DFT results

Y2InTe4 (Fd-3m) / r²SCAN+rVV10 / CIELAB lightness: 62 / CIELAB a*: 1 / b* coordinate in CIELAB colour space: -10 / colour coordinate C* (CIELAB): 10
Li3PaSn2S6 (C2/m) / r2SCAN / hole effective mass at 7 degrees from the crystallographic a direction: 0.27 m_e / m_h* along b: 0.69 m_e / hole effective mass m_h* at 7° from the (001) normal: 2.3 m_e
RhIr4 (R-3m) / r2SCAN (remark: metallic, and in good metals electrons carry most of the heat) / bulk/shear modulus ratio: 1.61 / longitudinal elastic wave velocity (v_l): 5.66 km s⁻¹ / transverse elastic wave velocity v_t: 3.30 km s⁻¹ / average speed of sound: 3.66 km s⁻¹ / Θ_D: 451 K / minimum phonon thermal conductivity: 1.2 W/(m·K)
Ta2NbRh3 (Pmma) / r2SCAN / average volume per atom: 15.6 Å^3/atom